DFT results

## bismuth tantalum oxide BiTaO4 (Pnna), (010) facet
r2SCAN results
E_vac − E_VBM: 5.6 eV

## potassium scandium tungsten oxide KScW2O8 (P-3m1), (0001) facet
r2SCAN+rVV10 results
E_vac − E_VBM: 7.1 eV